First-principles data

BeMnO2 in I-42d by mBJ (remark: not the ground state; doubtful) => direction-averaged hole mass mh (harmonic mean) 3.363 m_e
ordered Mg2Cd0.5Hg0.5SnSe4 in Pm by DFT (PBEsol) (remark: doubtful) => direction-averaged hole mass mh (harmonic mean) 0.793 m_e
C18H10Cl2 in P-1, under an applied pressure of 3 GPa by r2SCAN+D3(BJ) => direction-averaged hole mass mh (harmonic mean) 2.056 m_e
NaBeSb in P4/nmm, lattice fixed to that of NaBeAs by DFT (PBEsol) => direction-averaged hole mass mh (harmonic mean) 0.205 m_e
ordered KAlSe1.5S0.5 in Pm by r2SCAN meta-GGA (remark: doubtful) => direction-averaged hole mass mh (harmonic mean) 2.138 m_e
orthorhombic-I ZrO2 in Pbca, +3% shear deformation between [010] and [001] by r2SCAN meta-GGA => direction-averaged hole mass mh (harmonic mean) 2.196 m_e, strain energy 4.062 meV/atom, σ_shear 3.812 GPa
C6H2Cl2O4 in P21/c, under an applied pressure of 1.5 GPa by r2SCAN+D3(BJ) => direction-averaged hole mass mh (harmonic mean) 2.512 m_e
RbK4AuAs2 in R-3m by DFT (PBEsol) (remark: doubtful) => direction-averaged hole mass mh (harmonic mean) 0.821 m_e
YGaO3 in Imma by rMGGAC (remark: doubtful) => direction-averaged hole mass mh (harmonic mean) 1.154 m_e
Mg4SSe3 in Amm2, +1.2% biaxial strain in the (001) plane by r2SCAN meta-GGA => direction-averaged hole mass mh (harmonic mean) 0.696 m_e, strain energy 1.053 meV/atom, ⟨σ∥⟩ (tension positive) 0.561 GPa
Li2Bi2ZrO4Se2 in I4/mmm by rev-vdW-DF2 (remark: doubtful) => direction-averaged hole mass mh (harmonic mean) 0.704 m_e
C10H8N6 in P21, under an applied pressure of 1 GPa by DFT-LDA => direction-averaged hole mass mh (harmonic mean) 5.588 m_e
Al2PoTe2 in Imm2 by optB88-vdW => direction-averaged hole mass mh (harmonic mean) 0.595 m_e, polycrystalline shear modulus in the Voigt-Reuss-Hill approximation 16.66 GPa, Hill Young's modulus EH 42.58 GPa, Voigt-Reuss-Hill Poisson ratio ν_VRH 0.278, longitudinal sound velocity vl (polycrystalline) 3.277 km s⁻¹
InAl6P7 in R3m by r2SCAN meta-GGA => direction-averaged hole mass mh (harmonic mean) 0.413 m_e
Cs2GeCl5Br in I4mm by DFT-LDA (remark: doubtful) => direction-averaged hole mass mh (harmonic mean) 1.717 m_e
C10H4F3NO2S in P21/c by optB88-vdW (remark: doubtful) => direction-averaged hole mass mh (harmonic mean) 5.247 m_e
RbAsS3 in Immm by r2SCAN meta-GGA (remark: doubtful) => direction-averaged hole mass mh (harmonic mean) 1.095 m_e
Cu2SiSe3 in Cc, +1.5% isotropic strain within the (010) plane by r2SCAN meta-GGA => direction-averaged hole mass mh (harmonic mean) 0.347 m_e, strain energy 3.555 meV/atom, ⟨σ∥⟩ (tension positive) 1.884 GPa
CuAu-ordered In0.5Ga0.5P in P-4m2 by DFT (PBEsol) => direction-averaged hole mass mh (harmonic mean) 0.161 m_e
CH4N2O in P-421m, under an applied pressure of 3 GPa by vdW-DF3-opt1 => direction-averaged hole mass mh (harmonic mean) 4.359 m_e
MgScNO in Pbcm, under an applied pressure of 3 GPa by HSE06 hybrid DFT (remark: doubtful) => direction-averaged hole mass mh (harmonic mean) 0.493 m_e
MgBeCd4Se6 in P3m1 by r2SCAN meta-GGA => direction-averaged hole mass mh (harmonic mean) 0.356 m_e
Ir4Bi4TeS3 in R3 by DFT-LDA => direction-averaged hole mass mh (harmonic mean) 0.333 m_e
KAgC2N2 in R-3m, -3% strain along [1-100], no Poisson relaxation by r2SCAN meta-GGA => direction-averaged hole mass mh (harmonic mean) 2.522 m_e, strain energy 1.368 meV/atom, longitudinal stress in uniaxial tension (+) or compression (−) -0.363 GPa